formula, symmetry, functional, remark, formation energy [eV/atom], experiment
MgMn4S3Se2, #160, DFT-LDA, not the ground state; doubtful: it includes the strain energy of another functional's geometry, -0.3, -
V3C, #62, r2SCAN meta-GGA, -, -0.4, -
CrAg5, #65, r2SCAN meta-GGA, doubtful: it includes the strain energy of another functional's geometry, 0.1, -
AgSeO2F, #11, r²SCAN+D3(BJ), doubtful: it includes the strain energy of another functional's geometry, -0.9, -
PbInAlF6, P312, rMS-RPBEl, doubtful: it relaxed to a cell whose proportions differ from the given one's by over 8%, -2.5, -
Hf2Fe6B, Fm-3m, DFT (PBEsol), -, -0.2, -
Ce2MoO6, #121, DFT (PBEsol), -, -2.8, -
MgAu2CoC, #123, HSE06 hybrid DFT, -, 0.3, -
K2O, #166, HSE06 hybrid DFT, -, -0.9, K2O (Fm-3m): formation enthalpy = -86 kcal/mol (298 K)
VFe2Sn3, #65, r2SCAN meta-GGA, -, 0.0, -
ordered Rb0.8Cs0.2I, #71, r2SCAN meta-GGA, -, -1.9, -
Pt2CoAl3, #123, HSE06 hybrid DFT, doubtful: it includes the strain energy of another functional's geometry, -0.9, -
NbNiSi, P4/nmm, BEEF-vdW, -, -0.7, -
Zr2ZnAl, #47, GAM, -, -0.3, -
CdGa2SiAs4, #121, HSE06 hybrid DFT, -, -0.3, -
AlInSi2Te6, P312, DFT-LDA, -, -0.2, -